| compound | symmetry | system | functional | remark | distance between the Zr-S neighbours that the load stretches most (at 0% shear strain) [Å] | distance between the Zr-S neighbours that the load stretches most (at 1.4% shear strain) [Å] | distance between the Zr-S neighbours that the load stretches most (at 3.5% shear strain) [Å] | distance between the Zr-S neighbours that the load stretches most (at 7% shear strain) [Å] | distance between the Zr-S neighbours that the load stretches most (at 8.8% shear strain) [Å] | distance between the Zr-S neighbours that the load stretches most (at 10.5% shear strain) [Å] |
|---|---|---|---|---|---|---|---|---|---|---|
| trigonal ZrS2 (zirconium disulfide) | No. 164 | 1T, (0001)[1-100] shear deformation, relaxed-stress conditions for all other components | r2SCAN+rVV10 | the indices depend on the axes' setting, which may be turned 180° about c from the usual one | 2.566 | 2.566 | 2.566 | 2.566 | 2.566 | 2.566 |